Computed values

- half-Heusler BiNiY (space group F4̄3m), at 4 gigapascals: HSE06 hybrid DFT (remark: doubtful: the run may have ended in a false, metastable or unconverged electronic or spin state) theoretical E_g (direct) 1.489 eV
- Gd2S3-type scandium oxide (space group Pnma): DFT (PBEsol) theoretical E_g (direct) 2.296 eV; vs experiment: Sc2O3 (cubic, Ia-3): band gap 6.0 eV
- Na6OSI2 (space group Fm-3m): HSE06 hybrid DFT theoretical E_g (direct) 3.415 eV
- rock-salt gallium nitride, (111)-plane biaxial strain: -2%: TM theoretical E_g (direct) 2.960 eV; vs experiment: unstrained GaN (wurtzite, P63mc): band gap 3.4 eV (at Γ)